* bare Cu(111) versus amorphous Si₃N₄ with 4.3 NH₂ and 4.3 NH per nm², initial uptake of tetrakis(tert-butoxo)hafnium after the inhibitor 3-hexyne (100 Pa; a full layer wherever it stays), partial pressure of the precursor: 10 Pa: transition-state theory on rev-vdW-DF2//r²SCAN+rVV10 (no better than guessing on published processes) (remark: this method missed its lab check on sticking probabilities; first steps on ideal surfaces, not a film's selectivity; one patch of a glass that a learned potential made; the slab has a lower form; this approach missed its lab check on selectivity; uptake on Cu(111) is rough) log10 of the uptake rate ratio of Cu(111) to Si₃N₄ at 150 °C -2.0, log10 of the uptake rate ratio of Cu(111) to Si₃N₄ at 250 °C -20.5